According to DFT (r2SCAN), neutral vanadium on the tungsten site in V3W (P4/mmm) (W-rich environment, 32 atoms per supercell) has a defect formation energy of 0.19 eV.
According to r2SCAN+rVV10, a neutral O vacancy (next to 1 W) in WO3 (P63/mcm) (24-atom cell, O-rich) has a defect formation energy of 4.96 eV.
According to DFT (r2SCAN), the Cd_Sn^× defect in Cd3Sn3WO12 (R3) (supercell size: 38 atoms, reference: pure elements) has a defect formation energy of 4.65 eV.
According to DFT-LDA, the Mg_i^× defect in Mg2Zr4CN (P-3m1) (supercell size: 32 atoms, reference: pure elements) (remark: doubtful: it includes the strain energy of another functional's geometry) has a defect formation energy of 1.06 eV.
According to DFT (PBEsol), a neutral Mg vacancy in MgZr3O (Pm-3m) (35-atom cell, from the pure elements) has a defect formation energy of 2.48 eV.
At the DFT (r2SCAN) level, the H_i^× defect in BaCoO2 (P3121) (supercell size: 36 atoms, reference: pure elements) (remark: doubtful) shows a defect formation energy of -0.01 eV.
According to hybrid DFT (HSE06), the Va_Co^× defect in NbCoAl5 (P4/mmm) (supercell size: 28 atoms, reference: pure elements) (remark: doubtful: it includes the strain energy of another functional's geometry) has a defect formation energy of 1.63 eV.
At the SevenNet-l3i5 (machine-learned potential) level, the Va_Pt^× defect (4-fold site) in Y2Pt3AuGa4 (P-4m2) (supercell size: 30 atoms, reference: pure elements) shows a defect formation energy of 1.51 eV.
According to r2SCAN+SOC, a neutral Al vacancy (site 1 of 8) in TiW2MoAl12 (Pmm2) (32-atom cell, from the pure elements) (remark: doubtful: it includes the strain energy of another functional's geometry) has a defect formation energy of 0.34 eV.
According to DFT (PBEsol), the N_As^× defect (next to 3 Ga and 1 In) in InGa5N4As2 (Cm) (supercell size: 36 atoms, reference: pure elements) has a defect formation energy of -0.82 eV.
According to r2SCAN-L, the Va_Si^× defect (next to 4 Mo, 1 Nb and 5 Si) in NbWMo2Si8 (P4/mmm) (supercell size: 48 atoms, reference: pure elements) (remark: doubtful: it includes the strain energy of another functional's geometry) has a defect formation energy of 2.46 eV.
According to TM, the Fe_Ta^× defect in K3Ta2FeO9 (P-3m1) (supercell size: 30 atoms, reference: pure elements) (remark: doubtful: it includes the strain energy of another functional's geometry) has a defect formation energy of 8.06 eV.
According to hybrid DFT (HSE06), the P_Al^× defect in In3AlP3As (Pmm2) (supercell size: 32 atoms, reference: pure elements) (remark: doubtful: it includes the strain energy of another functional's geometry) has a defect formation energy of 3.31 eV.
At the SevenNet-l3i5 (machine-learned potential) level, a neutral Ge vacancy in Fe2Co3Ge (P-3m1) (36-atom cell, from the pure elements) shows a defect formation energy of 2.23 eV.
According to r2SCAN-L, the H_i^× defect in LaRh2ZnSi (P4/nmm) (supercell size: 30 atoms, reference: pure elements) (remark: doubtful: it includes the strain energy of another functional's geometry) has a defect formation energy of 0.09 eV.
According to DFT (r2SCAN), a neutral Se vacancy (site 8 of 8) in Ta3WSe8 (Cm) (36-atom cell, from the pure elements) (remark: doubtful: it includes the strain energy of another functional's geometry) has a defect formation energy of 2.26 eV.
According to DFT-LDA, the Va_Ge^× defect in Si4C3Ge (Amm2) (supercell size: 32 atoms, reference: pure elements) (remark: doubtful: it includes the strain energy of another functional's geometry) has a defect formation energy of -0.56 eV.
According to rVV10, the Va_S^× defect (site 4 of 4) in ZrW2MoS8 (Cm) (supercell size: 24 atoms, reference: pure elements) (remark: doubtful: it relaxed to a cell whose proportions differ from the given one's by over 8%) has a defect formation energy of 2.30 eV.
At the DFT (r2SCAN) level, a neutral Sb-on-Hf antisite in Hf2ZrNi4Sb4 (I-42m) (33-atom cell, from the pure elements) shows a defect formation energy of 3.40 eV.
According to TM, the Va_Ti^× defect (site 3 of 3) in HfWTi3C5 (R3m) (supercell size: 40 atoms, reference: pure elements) (remark: doubtful: it includes the strain energy of another functional's geometry) has a defect formation energy of 9.34 eV.
According to PET-OMat-S (machine-learned potential), a neutral Sr vacancy (next to 6 Pt) in Sr4Pt3Ga (Pmm2) (32-atom cell, from the pure elements) has a defect formation energy of 2.84 eV.
According to DFT (PBEsol), a neutral Os interstitial in YOs2Si2 (I4/mmm) (25-atom cell, from the pure elements) has a defect formation energy of 4.12 eV.
According to AM05, the Va_W^× defect in NbWTi2C4 (R-3m) (supercell size: 32 atoms, reference: pure elements) (remark: doubtful: it includes the strain energy of another functional's geometry) has a defect formation energy of 4.47 eV.
At the hybrid DFT (HSE06) level, the Va_Y^× defect in Y3Ir2NiAl3 (P31m) (supercell size: 27 atoms, reference: pure elements) (remark: doubtful: it includes the strain energy of another functional's geometry) shows a defect formation energy of 3.90 eV.